{"formula": "Li3Ag6Au2", "sg": "C2/m", "xc": "OFR2", "remark": "doubtful: it includes the strain energy of another functional's geometry", "excess enthalpy over a mechanical mixture of C2/m Li3Au8 and C2/m Li3Ag8 [meV/atom]": -25.79}